transition-state theory on r²SCAN+rVV10 predicts that MoO2Cl2 adsorbed on a full inhibitor layer of trimethoxy(propyl)silane (bound by Si(nPr)(OMe)3 → SiC6H15O3* + ½ H2; 1.8 per nm²), less one molecule per cell, on Pt(111) (clean surface) (1.67 nm² cell, gas at 10 Pa) (remark: not checked against measurements; with estimated vibrations) has a log10 of the equilibrium fractional coverage by the intact molecule, ignoring reactions (400 °C) of 0.0.